First-principles data

Crystal, Case, Functional, Remark, Activation energy for reaction out of the adsorbed state from the Arrhenius equation at 250 °C [eV], log10(k/s⁻¹) from the adsorbed state at 250 °C
a-SiO2 (4.1 OH/nm²), "reaction O-H* + Hf(NEtMe)4 → O-Hf(NEtMe)3* + HNEtMe (Hf(NEtMe)4 = tetrakis(ethylmethylamido)hafnium) at a full inhibitor layer of trimethoxy(propyl)silane (bound by Si(nPr)(OMe)3 + H* → SiC5H13O2* + CH4O; 2.8 per nm²), less one molecule per cell,, 1.45 nm² supercell, gas pressure 10 Pa", transition-state theory on optB88-vdW//r²SCAN+rVV10, "not checked against measurements; crowded by its periodic images; from a constrained structure, not a true saddle; one patch of a glass that a learned potential made; the slab has a lower form; with estimated vibrations", 0.22, 6.6